First-principles data

Calculations on the (100) surface of Ag3In (space group C2/m) (15.1 Å film) with PET-OMat-S (machine-learned potential) yield a surface energy γ of 0.56 J/m². Calculations on the ZnCdSeTe (11-20) surface (space group No. 156) (4.3 Å film) with LAK (remark: doubtful: it includes the strain energy of another functional's geometry) yield a surface energy γ of 0.15 J/m². Calculations on the Au (1 1 1) surface (16.5 Å film) with PBEsol yield a surface energy γ of 0.97 J/m². Measurements on Au (Fm-3m) find a mean surface energy of 1.35 J/m² (solid-vapor interface). With PBE, we obtain for the NbTaC₂ (11-20) surface (space group No. 187) (5.5 Å film) (remark: doubtful: it includes the strain energy of another functional's geometry) a surface energy γ of 2.19 J/m². With PBEsol, we obtain for the SnMn₃ (0001) surface (space group No. 194) (6.4 Å film) a surface energy γ of 1.95 J/m². With PET-MAD-S 1.6 (machine-learned potential), we obtain for the MnP-type IrSi (0 0 1) surface (space group No. 62) (6.3 Å film) a surface energy γ of 2.16 J/m². With PBE, we obtain for the (11-20) surface of MoP (space group P-6m2) (6.4 Å film) (remark: doubtful: it includes the strain energy of another functional's geometry) a surface energy γ of 2.34 J/m². With PBE, we obtain for the CoTe (11-20) surface (space group No. 194) (7.9 Å film) a surface energy γ of 0.54 J/m². Calculations on the Al₅Ag (1 0 0) surface (space group No. 12) (14.1 Å film) with EAM (force field) yield a surface energy γ of 0.98 J/m². With PET-MAD-S 1.6 (machine-learned potential), we obtain for the HfGa2-type Al₂Ti (0 0 1) surface (6.0 Å film) a surface energy γ of 1.71 J/m². Calculations on the NiTiSi₂ (1 0 0) surface (space group No. 31) (3.8 Å film) with LDA yield a surface energy γ of 1.85 J/m². Calculations on the FeLiAs (1 0 0) surface (space group No. 129) (9.3 Å film) with r2SCAN+rVV10 (remark: doubtful: it includes the strain energy of another functional's geometry) yield a surface energy γ of 1.68 J/m². With PBEsol+D3, we obtain for the GeSiO₄ (1 0 0) surface (space group No. 113) (4.3 Å film) (remark: doubtful: it includes the strain energy of another functional's geometry) a surface energy γ of 1.39 J/m². With MACE-MPA-0 (machine-learned potential), we obtain for the AlMn₂Y₂Sb (0 1 0) surface (space group No. 38) (5.9 Å film) a surface energy γ of 1.10 J/m². With MACE-MPA-0 (machine-learned potential), we obtain for the NbTaLi₂O₆ (0 1 0) surface (space group No. 38) (6.6 Å film) a surface energy γ of 0.25 J/m². Calculations on the (001) surface of TiB (space group Pnma) (6.7 Å film) with LDA yield a surface energy γ of 3.56 J/m². With MACE-MPA-0 (machine-learned potential), we obtain for the (001) surface of Mg2Zn (space group C2/m) (7.1 Å film) a surface energy γ of 0.69 J/m². With r2SCAN, we obtain for the (001) surface of MoFe2B4 (space group Immm) (18.7 Å film) (remark: doubtful: it includes the strain energy of another functional's geometry) a surface energy γ of 2.08 J/m². Calculations on the (11-20) surface of InAl2N2P (space group P3m1) (3.5 Å film) with AM05 (remark: doubtful: it includes the strain energy of another functional's geometry) yield a surface energy γ of 0.78 J/m². With PBE, we obtain for the VHfN₂ (11-20) surface (space group No. 187) (7.4 Å film) a surface energy γ of 2.01 J/m². Calculations on the (11-20) surface of Al4P2S3 (space group P-6m2) (11.3 Å film) with PET-MAD-S 1.6 (machine-learned potential) yield a surface energy γ of 0.66 J/m². Calculations on a (1 0 0)-oriented surface of rammelsbergite (NiAs₂) (11.8 Å film) with MACE-MPA-0 (machine-learned potential) yield a surface energy γ of 1.17 J/m². With WC, we obtain for the Ag (0 0 1) surface (10.1 Å film) (remark: doubtful: it includes the strain energy of another functional's geometry) a surface energy γ of 1.09 J/m². In experiments on Ag (Fm-3m), the mean surface energy is 1.12 J/m² (solid at melting point). Calculations on the WGeSi (1 0 0) surface (space group No. 12) (12.4 Å film) with PET-OMAD-S (machine-learned potential) yield a surface energy γ of 2.10 J/m². Calculations on the W₄Ti (1 0 0) surface (space group No. 12) (6.5 Å film) with EAM (force field) yield a surface energy γ of 3.18 J/m². With PBE, we obtain for the β-Ga₂Se₃ (0 1 0) surface (11.7 Å film) (remark: doubtful: it includes the strain energy of another functional's geometry) a surface energy γ of 0.34 J/m². Calculations on the Co₂Mn (0001) surface (space group No. 164) (11.9 Å film) with r2SCAN (remark: doubtful: it includes the strain energy of another functional's geometry) yield a surface energy γ of 2.41 J/m². Calculations on the LiF (1 1 0) surface (15.6 Å film) with PBEsol yield a surface energy γ of 0.83 J/m². As measured, LiF (Fm-3m) has a surface energy of 0.34 J/m² (single crystal). With PET-MAD-S 1.6 (machine-learned potential), we obtain for the (11-20) surface of alpha-GeTe (space group R3m) (4.2 Å film) a surface energy γ of 0.21 J/m². With SevenNet-0 (machine-learned potential), we obtain for the rutile TiO₂ (0 0 1) surface (4.5 Å film) a surface energy γ of 1.80 J/m². When TiO2 (rutile, P42/mnm) is measured, the mean surface energy is 2.2 J/m² (anhydrous surface). With PBEsol, we obtain for the (001) surface of ZrPtSi (space group Pnma) (15.1 Å film) a surface energy γ of 2.60 J/m². Calculations on the LiBC₅ (0 1 0) surface (space group No. 38) (7.6 Å film) with RPBE (remark: doubtful: it includes the strain energy of another functional's geometry) yield a surface energy γ of 2.99 J/m².